First-principles data

1. K5(NO2)(OH)4 (P1, No. 1): DFT (r2SCAN) electronic permittivity by r2SCAN 2.28
2. Hg2Tl (P6222, No. 180): DFT (r2SCAN) density 12.08 g/cm³, energy above competing phases 10 meV/atom, cohesive energy 1.02 eV/atom, states at Fermi level 0.35 per eV per atom
3. lanthanum diarsenide (Cc, No. 9): r²SCAN+rVV10 net moment 0.00 μB per atom
4. SnAsBr (P-3m1, No. 164): optB88-vdW density 4.64 g/cm³
5. CaAl (Cmcm, No. 63): DFT (r2SCAN) width of the hyperbolic range of photon energy 0.50 eV, chroma C* 4, lightness L* 81, redness a* 1, yellowness b* 4, least plasma energy over polarisations 2.42 eV
6. RbF2 (I4/mmm, No. 139): DFT (r2SCAN) computed band gap 1.91 eV
7. Ru3RhB6 (P-6m2, No. 187), compare: mixture: DFT-PBEsol volume in PBEsol 9.29 Å³ per atom, formation energy in PBEsol -0.330 eV per atom
8. Na2Al2O(BO3)2 (P312): r²SCAN, of the electrons alone, at long wavelengths refractive index 1.545, birefringence 0.076